{"compound": "hydroxylated anatase TiO2(001) slab with 4.7 terminally bound OH per nm² of surface", "system": "surface Ti atom (bonded to 6 O; 1.5 Å below the adsorbate-free surface's top heavy atom) beside intact adsorbed Hf(OMe)4, θ = 0.78 nm⁻²", "method": "r2SCAN+rVV10", "remark": "the real surface's full reconstruction is left out", "shortest Ti–O bond [angstrom]": 1.80, "maximum Ti–O bond length [angstrom]": 2.11}